Calculated properties

1. Fe5Rh in P4/mmm: r2SCAN with spin–orbit coupling m_orb(Rh) for M ∥ c 0.058 Bohr magnetons, Rh orbital magnetic moment (spin quantization axis along a) 0.059 Bohr magnetons
2. ZrMnSi in P4/nmm: r2SCAN with spin–orbit coupling m_orb(Mn) for M ∥ c 0.009 Bohr magnetons, Mn orbital magnetic moment (spin quantization axis along a) 0.015 Bohr magnetons